First-principles data

Formula	Symmetry	System	Theory	Remark	Result
monoclinic zirconium dioxide	P2<sub>1</sub>/c	C replacing O (C<sub>O</sub>), charge -1, spin 1/2, on the O site with 4 Zr at a mean 2.21 Å, about C1 symmetry, nucleus: O with 4 Zr at 2.16 to 2.25 Å, 2.69 Å from the atom with the most spin	r2SCAN on HSE06 geometries	this charge is never the stable one; in a test radical the isotropic part was over 25% off the all-electron value	isotropic ¹⁷O hyperfine coupling a -11.0 MHz; axial ¹⁷O hyperfine coupling b (A∥ = a + 2b) -5.38 MHz
Mo(CH<sub>2</sub>CHCHCH<sub>2</sub>)<sub>3</sub>(g) + 12 NH<sub>3</sub>(g) → Mo(s) + 12 HCN(g) + 21 H<sub>2</sub>(g)	-	-	optB88-vdW//rev-vdW-DF2	this method missed its lab check, putting depositions too far uphill	electronic reaction energy 23.38 eV; reaction free energy with each gas at 1 bar (200 °C) 5.76 eV; reaction free energy with each gas at 1 bar (300 °C) 3.07 eV; reaction free energy with each gas at 1 bar (400 °C) 0.33 eV
titanium disilicide (TiSi<sub>2</sub>)	Fddd	C in an interstitial position (C<sub>i</sub>), most stable position, C coordination: 4 Si	DFT (r2SCAN)	rough, from a coarse k-mesh	relaxation volume 3.4 Å³
amorphous In-Ga-Zn-O (In:Ga:Zn = 1:4:1)	-	Ga atom (bonded to 4 O; 2.34 Å from the defect) at an O vacancy holding one H (charge -1; as H on metal; the missing O was bonded to 3 Ga; nearest metals Ga at 1.5 Å, Ga at 1.6 Å, Ga at 2.1 Å, Ga at 2.7 Å and Ga at 3.4 Å)	HSE06 on r2SCAN geometries	such values missed their lab check; a learned potential made the glass; metals trap two of the electrons, and in HSE06 such forms are almost never as stable as charge +1	quadrupole coupling C_Q of ⁷¹Ga -21.0 MHz
amorphous In-Ga-Zn-O (In:Ga:Zn = 1:3:6)	-	Zn atom (neighbours O at 1.93, 1.98, 2.07 and 2.09 Å; H at 1.83 Å; nearest metal Ga at 2.84 Å; 1.83 Å from the defect) at interstitial H (charge 0; as H on metal; nearest metals Zn at 1.8 Å, Zn at 1.8 Å, Ga at 2.9 Å, Ga at 2.9 Å and Zn at 3.2 Å)	HSE06 on r2SCAN geometries	a learned potential made the glass; the structure isn't a minimum in HSE06; this form is never the stable one in HSE06	net s spin on the atom (in its PAW sphere) -0.011 electrons; net p spin on the atom (in its PAW sphere) 0.000 electrons; net d spin on the atom (in its PAW sphere) 0.039 electrons
self-trapped holes (a peroxide at charge +2) in amorphous In-Zn oxide (In:Zn = 2:1)	-	on atoms within a few Å of an O site at the top of the valence band, originally bonded to Zn at 1.90 Å, Zn at 2.06 Å, In at 2.19 Å, In at 2.34 Å	hybrid DFT (HSE06)	a learned potential made the glass; not checked against measurements, and a related check on crystals missed; a single hole may be bound too weakly; one site in one model	transition level below conduction band (+2/+1) 0.50 eV; transition level below conduction band (+1/0) 1.54 eV; transition level above valence band (+2/+1) 1.44 eV; transition level above valence band (+1/0) 0.40 eV
oxidative attack of H<sub>2</sub>O<sub>2</sub> on the Si–Si bond of Si(OH)<sub>3</sub>–SiH<sub>3</sub> (a cluster representing silicon) in water	-	1 further explicit water, etchant at 1 mol/L, an alternative to the lowest path found, one-step oxidation	r2SCAN-D4/SMD//B3LYP-D4	this method missed its lab check	Gibbs energy barrier at 25 °C (largest rise from the reactants or any minimum reached first) 68.4 kJ/mol
GaAs(110), with one OH on each top Ga and one H on each top As	-	etch step *Ga + *AsH2 + HCl(g) → *Ga-Cl + AsH3(g) (HCl turning AsH2 into AsH3; once the site has reacted with 1 HCl), surface unit cell of 1.35 nm²	rev-vdW-DF2//r2SCAN+rVV10	not checked against measurements; a barrierless path may exist; a higher saddle may lie on the way; a lower path may exist; a surface atom is also pulled from its site; other bonds change too; the saddle covers only a later part of the step; the surface is metastable, as it has a lower form	activation barrier (from the adsorbed state) 0.78 eV
2H-tungsten disulphide	P6<sub>3</sub>/mmc	Pb replacing W (Pb<sub>W</sub>)	DD-RSH-CAM	-	zero phonon line (hole capture at charge -2) 1.07 eV; relaxation energy (hole capture at charge -2) 0.04 eV; emission peak if radiative (hole capture at charge -2) 1.03 eV; emission width at 300 K (hole capture at charge -2) 0.11 eV
Ru(CF<sub>3</sub>C(O)CC(CF<sub>3</sub>)O) adsorbate on the Ru(0001) slab	-	-	rev-vdW-DF2	-	net Bader charge on the adsorbate -1.14 e; work function change on adsorption (one adsorbate per 1.59 nm²) 0.33 eV; highest harmonic wavenumber of the adsorbate 1248 cm-1
silicon-doped wurtzite AlN (6.25% of the cation sites) with 2.08% compensating cation vacancies	-	(0001) film, ε<sub>xx</sub> = ε<sub>yy</sub> = +1%, single SQS cell (Al<sub>44</sub>Si<sub>3</sub>N<sub>48</sub>)	DFT (LDA)	the same calculation in r2SCAN+rVV10 missed its lab check	electromechanical coupling kt² 10.7 %
Sr4Ti3O10	Cmce	-	DFT-PBEsol	the same calculation in r2SCAN+rVV10 missed its lab check; a very soft mode makes the permittivity uncertain along one axis; functionals disagree over twofold along one direction; the soft mode is very sensitive to the pseudopotentials	static dielectric constant (at 0 K) 492
an N vacancy in a stack of amorphous HfO2 between TiN(001) electrodes	-	4.2 Å inside the electrode from interface 1, at a site bonded to 6 Ti, 8.6×10¹³ per cm²	hybrid DFT (HSE06)	one site in one model; not checked against measurements	formation energy at the electrode's Fermi level (against N2 molecules) 2.48 eV
Al bearing 2 CH<sub>3</sub>CH(CH<sub>2</sub>)CH<sub>3</sub> ligands, adsorbed on the mixed Al–Ir-terminated (110) facet of IrAl	-	-	r2SCAN+rVV10//rev-vdW-DF2	the same calculation in rev-vdW-DF2 missed its lab check	formation energy (against Al(s), CH4(g) and H2(g)) 3.25 eV
reaction Al(CH3CH(CH2)CH3)2(hfac)* → Al(CH3CH(CH2)CH3)(hfac)* + CH3CH(CH2)CH3* on Al-terminated θ-CuAl2(001)	-	hfac: hexafluoroacetylacetonate	harmonic transition-state theory on rev-vdW-DF2	this method missed its lab check on barriers; further bonds break past the saddle	log10 of the forward rate constant in s⁻¹ (200 °C) 7.3; log10 of the forward rate constant in s⁻¹ (300 °C) 8.4; log10 of the forward rate constant in s⁻¹ (400 °C) 9.1; log10 of the backward rate constant in s⁻¹ (300 °C, per site at unit coverages) 4.0; log10 of the reaction probability per collision from the gas (300 °C) 0.0
bare Rh(111) slab	-	F atom (bonded to C; one of 2 alike) of intact adsorbed CF2, coverage 1.01 × 10¹⁴ cm⁻²	PBEsol ΔSCF on r2SCAN+rVV10 geometries	its lab check passed, but had no case like this	core-level F 1s binding energy (from the Fermi level, calibrated to one measured line) 685.52 eV
amorphous In-Ga-Zn oxide (In:Ga:Zn = 4:1:1)	-	O atom (neighbours Ga at 1.90 Å (which has 5 O), In at 2.01 Å (5 O), In at 2.07 Å (6 O)), defect-free, quenched sample 3, 1 eV broadening, energy scale calibrated to ZnO's measured peak	r2SCAN with half a core hole	such values missed their lab check; a learned potential made the glass	onset of the O K-edge absorption (where the cross-section reaches 0.25 Mb) 531.76 eV; centroid of the O K-edge absorption (over 528 to 548 eV) 538.66 eV; peak energy of the O K-edge absorption (1st of 3 peaks) 534.4 eV; peak energy of the O K-edge absorption (2nd of 3 peaks) 537.7 eV; peak energy of the O K-edge absorption (3rd of 3 peaks) 546.9 eV
amorphous InGaZnO<sub>4</sub> with a low mass density of 4.75 g cm⁻³	-	O atom (neighbours Ga at 1.84 Å (which has 4 O), Zn at 2.02 Å (4 O), In at 2.09 Å (6 O)), no defects, quench #3	LAK ΔSCF on r2SCAN geometries	not checked against measurements; a learned potential made the glass	core-level O 1s binding-energy shift (relative to its element's mean in the defect-free film) -0.20 eV
amorphous In<sub>2</sub>O<sub>3</sub> (a-In<sub>2</sub>O<sub>3</sub>)	-	In atom (bonded to 6 O at 2.07 to 2.47 Å), no defects, quench #4	r2SCAN with semicore states	such values missed their lab check, which had only other elements; a learned potential made the glass	quadrupole coupling C_Q of ¹¹⁵In -309 MHz
dehydrated amorphous SiO<sub>2</sub> with strained, exposed Si sites and 1.4 free OH/nm²	-	O atom (in CH3O; bonded to C, and to Si of the surface) of reacted SiPh(OMe)3 (split into C8H11O2Si (on O) and CH3O (on Si)), coverage 0.69 × 10¹⁴ cm⁻²	r2SCAN ΔSCF on r2SCAN+rVV10 geometries	not checked against measurements; one small patch, and a learned potential made the glass; the surface is metastable, as it has a lower form; other products may be lower	core-level O 1s binding-energy shift (relative to O bonded to C and Si in gaseous SiPh(OMe)3) -0.32 eV; initial-state part of the O 1s shift (relative to O bonded to C and Si in gaseous SiPh(OMe)3) 0.30 eV; final-state (screening) part of the O 1s shift (relative to O bonded to C and Si in gaseous SiPh(OMe)3) -0.62 eV
β-gallium(III) oxide	-	O–Si complex (O<sub>i</sub>–Si<sub>Ga</sub>), most favourable atomic arrangement for each defect charge	DD-r2SCAN	not checked against measurements	relaxation volume (charge -1, Fermi level at the valence band top) 6.0 Å³; relaxation volume (charge -1, Fermi level at the conduction band bottom) -1.2 Å³; slope of the formation energy with tensile biaxial strain in the (001) plane (charge -1, Fermi level at the valence band top) -121 meV/%; slope of the formation energy with tensile strain under uniaxial stress along [100] (charge -1, Fermi level at the valence band top) -3 meV/%
silicon carbide (SiC)	P6<sub>3</sub>mc	4H, relaxed (pure) shear in the (11-20)[0001] system	DFT (r2SCAN)	-	shear modulus (at small strain) 173 GPa
gas-phase dissociative ionization e⁻ + Hf(iPr)(OMe)3 → Hf(iPr)(OMe)2 + OCH3⁺ (rearranged) + 2 e⁻	-	-	B2GP-PLYP-D3(BJ)//ωB97X-D3(BJ)	not checked against measurements	thermochemical threshold energy at 0 K 12.66 eV
reaction CHC* → CH* + C* on Si-terminated HfSi(210) (axes b < c < a)	-	-	harmonic transition-state theory on r2SCAN+rVV10//rev-vdW-DF2	the same calculation in rev-vdW-DF2 missed its lab check on barriers; the surface itself rearranges	log10 of the forward rate constant in s⁻¹ (200 °C) -5.3; log10 of the forward rate constant in s⁻¹ (300 °C) -2.0; log10 of the forward rate constant in s⁻¹ (400 °C) 0.3; log10 of the backward rate constant in s⁻¹ (300 °C, per site at unit coverages) 2.6